Computed values

We ran DFT-r2SCAN on a (110)-oriented surface of orthorhombic Nb2BaO6 (C222_1, #20) (outermost layer NbO2, subsurface BaNbO3, from the bulk band edges) and found that its ionisation energy is 8.15 eV.
We ran DFT-r2SCAN on a (110)-oriented surface of Be3ZnSe4 (P-43m, #215) (outermost layer ZnBeSe2, subsurface Se, from the bulk band edges) and found that its ionisation energy is 6.01 eV.
We ran r²SCAN+rVV10 with HSE06 band edges on a Mg-on-Er antisite defect in MgEr2Se4 spinel (remark: further charges may be stable; 4f levels left out) and found that its (−/0) acceptor level above the valence band is 0.37 eV and its (−/0) acceptor level below the conduction band is 1.82 eV.
When a neutral N vacancy in La3Ge6N11 (P4bm, #100) (Wyckoff position 2b (0.5, 0, 0.11), in the N-rich limit) is calculated with DFT-r2SCAN, the formation energy of the unrelaxed defect is 1.84 eV and the change in net magnetic moment is 1 Bohr magnetons.
When a (100)-oriented surface of SrSi2 (P4_332, #212) (outermost layer Si, subsurface Sr) is calculated with DFT-r2SCAN, the workfunction is 3.60 eV.
We ran DFT-HSE06 on a Sc vacancy in pyrochlore-type Sc2Si2O7 and found that its (3−/2−) triple acceptor level above the valence band is 1.02 eV and its (3−/2−) triple acceptor level below the conduction band is 4.65 eV.
When a neutral Se vacancy in (VO)2(SeO3)3 (P21/c) (site 4e at 0.3 0.14 0.46, Se-rich) is calculated with DFT-r2SCAN, the formation energy E_f is 4.86 eV.
We ran r²SCAN with HSE06 band edges on interstitial H in SnNb2O6 (C2/c) (in the growth that favours it most) and found that its defect formation energy with E_F halfway between the VBM and CBM is 0.77 eV.